Calculated properties

* Hf3Ti3In2 (space group Pmm2): r2SCAN calculated band gap 0.00 eV
* LaPtGa2Al (space group #44), (100) face, d_slab = 8.5 Å: PBEsol calculated band gap 0.00 eV
* Fe2BiSb3F16 (space group #8): HSE06 calculated band gap 3.62 eV
* TiIrCuAl (space group F-43m), (110) surface, 4.3 Å film: HSE06 calculated band gap 0.00 eV